DFT results

wurtzite GaN [P63mc, no. 186], (Mg_{Ga}–Va_{Ga}) defect complex, charge -1, spin 3/2, about C1 symmetry, nucleus: N with 3 Ga at 1.93 to 1.94 Å, 3.6 Å from the atom with the most spin by HSE06 → smallest-magnitude principal value of the ¹⁴N hyperfine tensor -0.50 MHz, intermediate-magnitude principal value of the ¹⁴N hyperfine tensor -0.55 MHz, largest-magnitude principal value of the ¹⁴N hyperfine tensor 37.0 MHz, core-polarization contribution to the ¹⁴N isotropic hyperfine coupling constant -12.8 MHz